DFT results

- tetragonal CoAgCuBr₄ [I4̄, no. 82], -1.5% uniaxial strain parallel to [110]: PBEsol+DMFT long-time d-shell moment in the paramagnet (maximum over sites) 2.901 Bohr magnetons, max. instantaneous d moment 2.921 Bohr magnetons
- orthorhombic Pt₃Ni [Pmmm, no. 47], at the lattice parameters of NiCu₃: PBEsol+DMFT long-time d-shell moment in the paramagnet (maximum over sites) 0.148 Bohr magnetons, max. instantaneous d moment 0.995 Bohr magnetons, quasiparticle mass renormalization 1.168
- C15 V₂Ta [Fd3̄m, no. 227]: PBEsol+DMFT long-time d-shell moment in the paramagnet (maximum over sites) 0.213 Bohr magnetons, max. instantaneous d moment 1.868 Bohr magnetons, quasiparticle mass renormalization 1.164
- trigonal Ga₂Ru₃Mn [P3̄m1, no. 164], at the lattice parameters of MnNi₃Ga₂: PBEsol+DMFT long-time d-shell moment in the paramagnet (maximum over sites) 2.686 Bohr magnetons, max. instantaneous d moment 3.038 Bohr magnetons
- monoclinic Cu₂Co₃Fe [P2/m, no. 10]: PBEsol+DMFT long-time d-shell moment in the paramagnet (maximum over sites) 1.841 Bohr magnetons, max. instantaneous d moment 2.375 Bohr magnetons
- tetragonal CoMnLaGe₂ [I4̄m2, no. 119]: PBEsol+DMFT long-time d-shell moment in the paramagnet (maximum over sites) 3.025 Bohr magnetons, max. instantaneous d moment 3.307 Bohr magnetons
- corundum-type divanadium trioxide [R3̄c, no. 167], under biaxial strain of -2.4% in the (101̄0) plane: PBEsol+DMFT long-time d-shell moment in the paramagnet (maximum over sites) 1.581 Bohr magnetons, max. instantaneous d moment 2.041 Bohr magnetons, quasiparticle mass renormalization 4.666
- orthorhombic Al₂NiMg [Cmcm, no. 63]: PBEsol+DMFT long-time d-shell moment in the paramagnet (maximum over sites) 0.024 Bohr magnetons, max. instantaneous d moment 0.908 Bohr magnetons, quasiparticle mass renormalization 1.053